LDA run on ReW₆ (space group P1̄, No. 2), molybdenum-on-rhenium substitution, 1 in every 4 substituted finished: density of states within about 0.4 eV of the Fermi level = 0.600 states/eV per atom